cubic BN, Sb-for-B substitution | r2SCAN meta-GGA | dNN(Sb–N) at q = +2 1.86 Å | Δr(Sb) from the lattice site, q = +2 0.01 Å | dNN(Sb–N) at q = +1 1.90 Å | Δr(Sb) from the lattice site, q = +1 0.16 Å | dNN(Sb–N) at q = 0 1.91 Å | Δr(Sb) from the lattice site, q = 0 0.30 Å